{"compound": "am-InGaZnO4", "system": "Zn atom (neighbours O at 1.86, 2.07 and 2.10 Å; H at 1.59 Å; nearest metal Ga at 2.72 Å; 1.59 Å from the defect) at interstitial H (charge -1; as H on metal; nearest metals Zn at 1.6 Å, Zn at 1.7 Å, Ga at 2.5 Å, Ga at 2.8 Å and In at 3.5 Å)", "method": "HSE06 on r2SCAN geometries", "remark": "such values missed their lab check; a learned potential made the glass; usually not the lowest form at this charge; includes a lasting rearrangement of the glass", "C_Q(⁶⁷Zn) [MHz]": -33.0, "quadrupolar asymmetry": 0.81}